DFT results

crystal	system	functional	remark	vertical CTL (+1 → 0) referenced to the VBM of a-HfO2 [eV]	energy gained by relaxing the defect in charge state 0 from the geometry of charge state +1 [eV]	ΔQ (+1/0) [amu^½ Å]
O_i point defect near the interface of a-HfO2 on a-Al2O3	in amorphous HfO2, 5.8 Å away from interface 1, relaxed coordination 3 × Hf + 1 × O in charge state +2 and 4 × Hf in charge state -2	HSE06	one site in one model; a metastable level; the glass itself may hold the carrier; this method missed its lab check; includes rebonding	3.21	2.31	20.7